{"compound": "orthorhombic Gd2GaHf3N3", "space_group": "Cmcm", "method": "DFT-r2SCAN", "net magnetic moment [μB per atom]": 0.00}
{"compound": "(001) monoclinic TaIBr3 surface", "space_group": "C2/m", "system": "against: TiO2", "method": "HSE06, as a correction to r²SCAN+rVV10", "ionisation energy by HSE06 [eV]": 6.51, "electron affinity by HSE06 [eV]": 4.71}
{"compound": "hexagonal ErCuO2", "space_group": "P63/mmc", "method": "DFT-r2SCAN", "depth of the self-trapped hole's level [eV]": 0.96, "hole self-trapping energy [eV]": 0.23}
{"compound": "(0001) rhombohedral Cu3Zr8N8S6 surface", "space_group": "R-3m", "method": "DFT-r2SCAN", "surface energy [J/m²]": 0.40}